| formula | space group | case | method | remark | result |
|---|---|---|---|---|---|
| ZrHfS3Te | P3m1 | ε_biax = +1.5% in the (0001) plane, all other strains zero | optB86b-vdW | - | density of states within about 0.2 eV of the Fermi level 0.233 states/eV per atom; energy relative to the unstrained cell 3.649 meV/atom; mean in-plane stress, positive in tension 1.772 GPa |
| SrLaAg2Sn2 | P-3m1 | - | HSE06 | - | density of states within about 0.2 eV of the Fermi level 0.425 states/eV per atom; shear modulus (Hill average) 29.63 GPa; Young's modulus (Hill average) 73.64 GPa; elastic constant C11 112.3 GPa; elastic constant C12 27.47 GPa; elastic constant C13 30.90 GPa |
| Ba2Al4Si3Sn | P-4m2 | - | PBEsol+D3 | - | density of states within about 0.2 eV of the Fermi level 0.372 states/eV per atom |
| TiTaAlC (titanium tantalum aluminum carbide) | P6_3mc | - | HSE06 | - | density of states within about 0.2 eV of the Fermi level 0.268 states/eV per atom |
| HfTaW4 | Cmmm | on the lattice of TiTaW4 | optB88-vdW | - | density of states within about 0.2 eV of the Fermi level 0.569 states/eV per atom |
| SrMgPtGe2 (strontium magnesium platinum germanide) | I-4m2 | +0.75% equibiaxial strain in (001) | PBEsol | - | density of states within about 0.2 eV of the Fermi level 0.344 states/eV per atom; energy relative to the unstrained cell 0.954 meV/atom; mean in-plane stress, positive in tension 0.945 GPa |
| In3O2 (indium oxide) | R-3m | - | WC | - | density of states within about 0.2 eV of the Fermi level 0.371 states/eV per atom |
| Y2HfTi3Ir4 | C222 | -0.8% uniaxial strain along [100] | HSE06 | - | density of states within about 0.2 eV of the Fermi level 0.747 states/eV per atom; energy relative to the unstrained cell 0.664 meV/atom; uniaxial stress, positive in tension -1.235 GPa |
| Pb7Si (lead silicide) | R3m | - | mBEEF | - | density of states within about 0.2 eV of the Fermi level 0.263 states/eV per atom |
| Ti4ZrN4 (titanium zirconium nitride) | I4/m | -3% equibiaxial strain in (001) | PBEsol | doubtful: the average over energy may be far from the value at the Fermi level itself, and can even change the other way | density of states within about 0.2 eV of the Fermi level 0.476 states/eV per atom |
| TiHfN2 (titanium hafnium nitride) | R-3m | - | SCAN+rVV10 | - | density of states within about 0.2 eV of the Fermi level 0.382 states/eV per atom; mean Fermi velocity 6.678 10⁵ m/s |
| intermetallic Ti6Cd2Cu | Fmmm | +0.75% uniaxial deformation along [010] | HISS | - | density of states within about 0.2 eV of the Fermi level 0.305 states/eV per atom |